DFT results

Within r2SCAN+D3(BJ)+SOC, Al$_4$SbN$_3$ (space group Cm) (remark: doubtful: it includes the strain energy of another functional's geometry) is found to have an AlN–AlSb mixing energy (P63mc endmembers as reference) of 524.5 meV per atom.